DFT results

We ran DFT (PBEsol) on the Pt-Au-Ga compound Pt2AuGa3 (space group C2) and found that its mean interatomic distance between gold and its 8 nearest neighbouring atoms is 2.667 angstrom and its mean interatomic distance between platinum and its 8 nearest neighbouring atoms is 2.638 angstrom.